Calculated properties

[RPBE-D3//r²SCAN+rVV10] HfCp(NMe2)3 adsorbed on α-quartz SiO2(0001) with 9.7 geminal silanols per nm², coverage 0.70 per nm², reacted: HfC11H25N3 (with H2 from the surface, on O) (remark: the same calculation in r2SCAN+rVV10 missed its lab check; other products may be lower): reactive adsorption energy from the gas (negative if exothermic) = -1.86 eV
[HSE] beta-Ga2O3 [C2/m], interstitial O adjacent to interstitial O, charge -1, spin 1/2, about Ci symmetry, nucleus: Ga with 6 O at 1.93 to 2.13 Å, 2.6 Å from the atom with the most spin, mean of 2 alike (remark: this charge is never the stable one): quadrupole coupling eQVzz/h of ⁶⁹Ga = 14.7 MHz, field-gradient asymmetry η = 0.68, net spin on the atom (in its Voronoi cell) = -0.002 electrons, net p spin on the atom (in its PAW sphere) = -0.001 electrons
[transition-state theory on HSE06-D3(BJ)//r²SCAN+rVV10] hydroxylated α-Al2O3(0001), with 15.3 bridging OH per nm², reaction O-AlMe(OiPr)* → O-AlMe(OH)* + MeCH=CH2 (alkene elimination; following O-H* + AlMe2(OiPr) → O-AlMe(OiPr)* + CH4; the grafted Al is bonded to one O and one OH of the surface), 1.37 nm² cell (remark: not checked against measurements): log10 of the rate constant of crossing the barrier in s⁻¹ (100 °C) = -15.5, log10 of the rate constant of crossing the barrier in s⁻¹ (200 °C) = -9.6, log10 of the rate constant of crossing the barrier in s⁻¹ (300 °C) = -5.6, log10 of the rate constant of crossing the barrier in s⁻¹ (400 °C) = -2.9
[harmonic transition-state theory on r²SCAN+rVV10//rev-vdW-DF2] the reaction RhF6* → RhF5* + F* on Si-terminated MnP-type RhSi(011) (axes b < a < c) (remark: the same calculation in rev-vdW-DF2 missed its lab check on barriers; it probably has a faster way to split): log10 of the forward rate constant in s⁻¹ (200 °C) = 11.2, log10 of the forward rate constant in s⁻¹ (300 °C) = 11.5, log10 of the forward rate constant in s⁻¹ (400 °C) = 11.7, log10 of the backward rate constant in s⁻¹ (300 °C, per site at unit coverages) = -14.6, log10 of the reaction probability per collision from the gas (300 °C) = 0.0
[r²SCAN-D4//ωB97X-D3(BJ)] gaseous RuHCl2⁺, triplet, cation of: dichlorohydridoruthenium: electronic energy of the quintet relative to the triplet = 0.18 eV
[r²SCAN on an unrelaxed geometry taken from a crystal] gaseous Ru(C10H14)(C10H8) (C10H14 has SMILES CC1=CCC2C=CCC1C2, C10H8 has SMILES c1ccc2ccccc2c1), from the crystal with space group P21/c, 4 formula units per primitive cell: energy of the S = 1 state relative to the S = 0 state = 225 kJ/mol
[r²SCAN + transition-state theory with r²SCAN vibrations] the Sc adatom on Al/Sc-terminated L12 Al3Sc(100), ideal cut, lowest-energy termination (remark: this method missed its lab check on pure metals' adatoms; uses lower magnetic states in which it wasn't relaxed): log10 of the defect's own diffusion coefficient in cm²/s at 300 °C = -5.5, log10 of the surface mass-transport diffusivity δD in cm³/s at 100 °C (stoichiometric crystal) = -48.6, log10 of the surface mass-transport diffusivity δD in cm³/s at 300 °C (stoichiometric crystal) = -34.8, log10 of the surface mass-transport diffusivity δD in cm³/s at 400 °C (stoichiometric crystal) = -31.0
[ωB97M-V//ωB97X-D3(BJ)] gaseous Rh(CO)(PF3), name: carbonyl(trifluorophosphine)rhodium: change in the anion's energy on relaxing from the neutral's geometry = -0.61 eV
[detailed balance with unit sticking on r²SCAN+rVV10//rev-vdW-DF2] SiI4 on the silicon-terminated PtSi(011) surface, Miller index referred to axes b < a < c (remark: the same calculation in rev-vdW-DF2 missed its lab check on binding energies; a pose with a barely broken bond is lower; some starts fell apart, so it may be short-lived): log10 of the desorption rate constant in s⁻¹ (200 °C) = 9.4, log10 of the desorption rate constant in s⁻¹ (300 °C) = 10.7, log10 of the desorption rate constant in s⁻¹ (400 °C) = 11.5
[ωB97X-D3(BJ)] bimolecular gas-phase abstraction step OH + SiH(CH3)3 → H2O + Si(CH3)3: Si-H distance (reacting bond in the first reactant) = 1.49 Å, Si-H Mayer bond order (reacting bond in the first reactant) = 0.94, Hirshfeld charge on the Si in the first reactant = 0.36 e
[RPBE//rev-vdW-DF2] CHCCHCHCC_ads on molybdenum (111) (remark: the same calculation in rev-vdW-DF2 missed its lab check): formation energy (against CH4(g) and H2(g)) = 6.65 eV
[transition-state theory on ωB97M-V//PBE0-D3(BJ)] gas-phase reaction Hf(iPr)(OMe)3 → HfH(OMe)3 + propene (remark: not checked against measurements): log10 of the high-pressure rate constant in s⁻¹ (200 °C) = -3.9, log10 of the high-pressure rate constant in s⁻¹ (300 °C) = -1.0, log10 of the high-pressure rate constant in s⁻¹ (400 °C) = 1.1
[ωB97M-V//PBE0-D3(BJ)] gas-phase reaction SiMe3(NEt2) + HF → SiMe3F + HNEt2 (remark: not checked against measurements; the barrier from the reactants' complex may be much higher): activation enthalpy at 298 K (one step, from separated reactants) = 10.9 kJ/mol, Gibbs energy of activation at 298 K and 1 bar (one step, from separated reactants) = 58 kJ/mol, Gibbs energy of activation at 500 K and 1 bar (one step, from separated reactants) = 90 kJ/mol, Gibbs energy of activation at 700 K and 1 bar (one step, from separated reactants) = 123 kJ/mol
[r²SCAN on r²SCAN+rVV10 geometries] amorphous phase of Ta2O5, reaction Ta-O + HF → Ta-F + H-O of one molecule with one Ta-O bond, one bond chosen as representative, 2.07 Å long, coordination 6 O at the attacked Ta and 3 Ta at the leaving O, angles to the bond at that O 106° and 106° (remark: barely checked against measurements; a learned potential made the glass; other bonds change too; probably about 0.2 eV too low, to judge by coupled cluster on molecules; the search is unsure in glasses with a metal; the attacked bond doesn't fully break; a higher saddle may lie on the way): transition-state energy (relative to the free gas and the empty glass) = 1.52 eV, activation barrier (from the molecule's lowest state beside the bond) = 1.60 eV
[r²SCAN+rVV10] non-crystalline SiC hydrogenated to 42 at.% H (cell formula Si40C44H60), reaction Si-CH3 + H2 → Si-H + CH4 of one molecule with one Si-CH3 bond, at one 1.88 Å bond picked as typical, with the attacked Si bonded to 4 C, and the leaving C to 3 H and 1 Si at angles of 106°, 108° and 120° to the bond, at the transition state (remark: the glass is a bond-switching model; other bonds change too): imaginary wavenumber with the rest of the glass held still = 1363 cm-1, distance from the attacked Si to the leaving C = 2.29 Å, distance from the attacked Si to the molecule's attacking H = 1.74 Å, distance from the molecule's attacking H to the transferred H = 1.09 Å, distance from the leaving C to the transferred H = 1.35 Å
[HSE06 (relaxed in HSE06)] O vacancy that has trapped two H in amorphous Ga–Zn oxide of composition Ga:Zn = 5:1, Fermi energy set to the CBM, with respect to ½O2 and ½H2 (remark: a learned potential made the glass; not checked against measurements): standard deviation over sites of the formation energy (charge +2) = 0.59 eV, standard deviation over sites of the formation energy (charge 0) = 0.63 eV